DFT results

Al$_{\mathrm{i}}$ diffusion in zircon-type O$_{4}$SiZr (q=+3) was studied in r2SCAN meta-GGA (remark: this method missed its lab check), where its migration energy along the [0 0 1] direction equals 0.51 eV.
N$_{\mathrm{i}}$ diffusion in ordered crystalline GaInO$_{4}$Zn (q=+3) was studied in HSE06 hybrid DFT, where its migration energy along [0 1 0] equals 1.10 eV.